Q: What does GFN1-xTB (tight binding) give for orthorhombic In$_4$P$_3$Bi [No. 38] (remark: without LO-TO splitting)?
A: The maximum zone-center phonon frequency (no LO-TO splitting) is 301 1/cm.